DFT results

Within DFT-PBE, normal spinel magnesium thioindate is found to have a crystallographic density D_x of 3.93 g/cc, an E_compound − E_competing phases of 11 meV/atom and an E_coh per atom of 3.45 eV per atom. When MgIn2S4 (Fd-3m) is measured, the density is 4.132 g/cm³ (spinel, X-ray density).
Within DFT-r2SCAN, trithorium tetraphosphide (Th₃P₄) (space group #220) is found to have a crystallographic density D_x of 8.35 g/cc, an E_compound − E_competing phases of -97 meV/atom and an E_coh per atom of 6.11 eV per atom. As measured, it has a density of 8.44 g/cm³ (cubic, 298 K).